First-principles data

We ran PBEsol on a neutral vacant aluminum site (4-fold site) in tetragonal ZnAl5S8 in I-4m2, no. 119 (supercell size: 28 atoms) and found that its electronic DOS in a window of about ±0.4 eV centered on the Fermi energy is 0.237 states/eV per atom.
We ran r²SCAN+SOC on a neutral vacant carbon site in hexagonal Nb4GeC2Sb in P-6m2, no. 187 (relative to the pure elements, supercell of 32 atoms) (remark: doubtful: it includes the strain energy of another functional's geometry) and found that its ΔE_f is 2.2 eV.